{"compound": "Q³ α-cristobalite SiO2(101) surface (4.9 SiOH nm⁻²)", "system": "band of the O-H stretch of weakly hydrogen-bonded OH bonded to Si (2 modes per cell) at the reacting site before the step O-HfCl3* + HCOOH → O-HfCl2(O2CH)* + HCl (earlier: HfCl4 binds at O-H and loses Cl as HCl), 1.6 nm² cell", "method": "r2SCAN+rVV10", "remark": "such values missed their lab check in r2SCAN+rVV10", "harmonic wavenumber (intensity-weighted mean) [cm-1]": 3780, "harmonic wavenumber with D in place of H [cm-1]": 2754}